Within DD-r2SCAN, a vacant In site adjacent to a Mg-on-In substitution in cubic In2O3 (In sites with 6 O ligands, mean bond length 2.18 Å, and 6 O ligands, mean bond length 2.19 Å, net spin moment 0 μB when the charge is -2 and 1 μB when it is -3, metastable geometry at charge -2) (remark: one charge is never the lowest (negative U); a lower electronic state was found; the pair isn't bound at some charges; one vibration describes it poorly; such barriers missed their lab check, and real ones can be far lower) is found to have a classical capture barrier from the configuration-coordinate curves (electron capture at charge -2) of 0.99 eV.

O2 adsorbed on the Ru(10-15) surface with 1.8 preadsorbed Cp ligands per nm² (supercell area of 1.69 nm²) was studied in rev-vdW-DF2 (remark: this method missed its lab check on clean surfaces; the program warned about an electronic state; an adsorbed state may be short-lived; only a state on top of the layer, and a chemisorbed one may have been missed; it may split as it lands), where its adsorption energy (negative if bound) equals -0.21 eV.

Rh(Me-amd)(CO)2* → Rh(CH3NC(CH3)NCH2)(CO)2* + H* on Rh(111) with 23.5 B nm⁻² preadsorbed (1.57 nm² cell, Me-amd: N,N'-dimethylacetamidinate) was studied in harmonic transition-state theory on r2SCAN+rVV10//rev-vdW-DF2 (remark: the same calculation in rev-vdW-DF2 missed its lab check on clean surfaces' barriers; the surface itself rearranges; an adsorbed state may be short-lived; the layer has a lower arrangement that the search missed; the search may have missed a lower arrangement of the layer; the slab's lower magnetic state isn't used), where its log10 of the forward rate constant in s⁻¹ (200 °C) equals 9.4, its log10 of the forward rate constant in s⁻¹ (300 °C) equals 10.0 and its log10 of the forward rate constant in s⁻¹ (400 °C) equals 10.4.

The recoil ejection of Mo from the surface of O/Mo(110) (2×1), θ = 0.5 ML, threefold-hollow adsorption (Mo given momentum along the outward surface normal, 10 Mo-Mo and 2 Mo-O bonds to the rest of the surface, Δz = 1.12 Å below the highest atom, 1.12 nm² cell, 0 K) was studied in r2SCAN molecular dynamics (remark: not checked against measurements), where its outward kinetic energy left to the Mo once it has escaped (estimated after a recoil of 11.75 eV) equals 0.62 eV, its outward kinetic energy left to the Mo once it has escaped (estimated after a recoil of 12.17 eV) equals 1.37 eV and its outward kinetic energy left to the Mo once it has escaped (estimated after a recoil of 13.04 eV) equals 2.45 eV.

Within r2SCAN, cleavage through a sheet of interstitial H in the (111) plane of C (Fd-3m) (36.48 H per nm² or 2 per primitive cell of the plane, neutral cell, cut between atomic planes 1.54 Å apart) (remark: the guests by themselves already part the crystal; on a k-mesh that may miss the band edges) is found to have a calculated band gap (at a rigid opening of 0.25 Å) of 3.28 eV, a calculated band gap (at a rigid opening of 0.45 Å) of 3.15 eV, a calculated band gap (at a rigid opening of 0.65 Å) of 3.04 eV, a calculated band gap (at a rigid opening of 0.9 Å) of 2.94 eV, a calculated band gap (at a rigid opening of 1.4 Å) of 2.77 eV and a calculated band gap (at a rigid opening of 2.2 Å) of 2.74 eV.

Within HISS, near-interface V_O, a-Al2O3 on bixbyite In2O3(001) (0.0 Å deep in the a-Al2O3 layer measured from interface 2, bonded to 2 Al and 2 In) (remark: one site in one model; the defect moves or rebonds away from this site; includes a wider rearrangement of the stack; not converged with the cell's size; a lower structure may be missing; the same calculation in HSE06 missed its lab check) is found to have a transition level above valence band of bixbyite In2O3 (+2/0) of 3.29 eV.

a Pbcn-phase HfO2 supercell with substitutional doping of 3.12 Sc per 100 cations and 1.56 H per 100 anions (fully relaxed, single Hf31ScO63H SQS) was studied in r2SCAN+rVV10, where its mean Bader charge of Sc equals 2.12 e, its mean Bader charge of Hf equals 2.74 e, its mean Bader charge of O equals -1.37 e and its mean Bader charge of H equals -0.67 e.

Mg_Hf defect near the interface between amorphous HfO2 and the amorphous InGaZn4O7 beneath it (0.7 Å from interface 1 in a-HfO2, coordinated by 5 O) was studied in HSE06 (remark: one site in one model; a metastable level; involves a charge at which the stack's own anions bond to each other; this method missed its lab check; includes rebonding), where its vertical level above valence band of amorphous InGaZn4O7 (charge +1 to 0) equals 3.13 eV, its relaxation energy after the vertical transition (charge +1 to 0) equals 1.90 eV and its mass-weighted displacement ΔQ between the charge states (+1/0) equals 17.9 amu^½ Å.

A surface Al atom (bonded to 4 O and F, and to O of the adsorbate; 1.8 Å below the adsorbate-free surface's top heavy atom) beside intact adsorbed RuO4 on amorphous Al2O3 surface with F at an areal density of 7.2 atoms/nm² (coverage 0.90 × 10¹⁴ cm⁻²) was studied in PBEsol ΔSCF on r2SCAN+rVV10 geometries (remark: its lab check passed, but had no case like this; one small patch, and a learned potential made the glass; the surface is metastable, as it has a lower form; its calibration, in a metal, may not carry over), where its core-level Al 2p3/2 binding energy (from the vacuum level of the adsorbate-free surface, calibrated to one measured line) equals 81.52 eV.

the third intermediate in the aqueous cleavage of the Si-O bond of Si(OH)2-O in the ring Si(OH)2O(SiH2O)3 (a cluster model of SiO2) by HF (3 further explicit waters, etchant at 1 mol/L, associative path; at this point: adduct) was studied in ωB97M-V/SMD//B3LYP-D4, where its Si-O Wiberg bond order (bond to the leaving group) equals 0.34, its intrinsic atomic orbital charge on the central Si equals 1.93 e, its intrinsic atomic orbital charge on the leaving O equals -0.86 e and its Si-F Wiberg bond order (new bond) equals 0.54.

Within HSE06, Hf on Si's site next to interstitial O in beta-Si3N4 (P63/m) (charge -1, spin 1/2, about C1 symmetry, nucleus: Si with 4 N at 1.76 to 1.85 Å and 1 O at 1.79 Å, 1.79 Å from the atom with the most spin) (remark: this charge is never the stable one) is found to have a net spin on the atom (in its Voronoi cell) of -0.010 electrons, a net s spin on the atom (in its PAW sphere) of -0.003 electrons, a net p spin on the atom (in its PAW sphere) of -0.005 electrons and a net d spin on the atom (in its PAW sphere) of -0.001 electrons.

An O atom (bonded to 3 In and 1 Ga; 2.40 Å from the defect) at an O vacancy (charge 0; the missing O was bonded to 2 In, 1 Ga and 1 Zn; nearest metals Ga at 1.5 Å, In at 2.1 Å, In at 2.6 Å, Zn at 2.9 Å and Zn at 3.0 Å) in amorphous multicomponent oxide with In, Ga and Zn cations in a mole ratio of 3:2:1 was studied in r2SCAN (remark: not checked against measurements; a learned potential made the glass; with the core hole its sign may differ), where its initial-state O 1s binding-energy shift (relative to its element's mean in the defect-free film) equals 0.67 eV and its initial-state O 1s binding-energy shift (relative to the same atom without the defect) equals 0.36 eV.